DFT results

When ZrTiI8 in C2 is calculated with r2SCAN+D3(BJ), the min. I–1NN distance is 2.574 angstrom and the distance from iodine to the furthest atom in its first coordination sphere is 3.031 angstrom.
When AuInI4 in C2/m is calculated with PBE+D3(BJ), the min. I–1NN distance is 2.921 angstrom and the distance from iodine to the furthest atom in its first coordination sphere is 3.151 angstrom.
We ran GGA-PBEsol on RbAu3PI in No. 156 (applied [11-20]–[0001] shear of +4.5%) (remark: doubtful) and found that its min. I–1NN distance is 2.779 angstrom and its distance from iodine to the furthest atom in its first coordination sphere is 2.848 angstrom.
We ran PBE+D3(BJ) on Sb4As3I3 in No. 8 and found that its min. I–1NN distance is 3.048 angstrom and its distance from iodine to the furthest atom in its first coordination sphere is 3.638 angstrom.
We ran GGA-PBEsol on In4Sb3I3 in No. 10 and found that its min. I–1NN distance is 2.904 angstrom and its distance from iodine to the furthest atom in its first coordination sphere is 3.243 angstrom.
When antimony sulfoiodide in No. 11 (under uniaxial strain of -1.5% in the [100] direction) is calculated with PBE+D3(BJ) (remark: doubtful: the cells may differ in a second way, such as a distortion that only some of them made, so their differences needn't come from the stated change), the min. I–1NN distance is 3.116 angstrom and the distance from iodine to the furthest atom in its first coordination sphere is 3.365 angstrom.